Simulation summary

With PBEsol, we obtain for InAlCu2Te4 (space group #82) a bulk modulus of 54 GPa. With PBE+D3(BJ), we obtain for brucite MgH2O2 (space group #164) (+2% equibiaxial strain in (0001)) a bulk modulus of 50 GPa. When unstrained MgH2O2 (brucite, P-3m1) is measured, the bulk modulus is 39.6 GPa.